Compound, Space group, Theory, Remark, Result
tetragonal Tl2CdSnTe4, I-42m, HSE06+D3, -, calculated energy gap 0.44 eV
orthorhombic Dy3Fe2Si3, Cmcm, DFT-r2SCAN, 4f moments left out, magnetic moment per atom 0.00 Bohr magnetons per atom